Computed values

Q: What does TASK give for the nitrogen-decorated oxygen vacancy close to the a-Al2O3/bixbyite-In2O3(001) interface (a-Al2O3 side of interface 1, d = 1.2 Å) (remark: one site in one model; shallow levels aren't counted)?
A: The stable charge with the Fermi level at the VBM of bixbyite In2O3 is 3 e and the stable charge with the Fermi level at the CBM of bixbyite In2O3 is -1 e.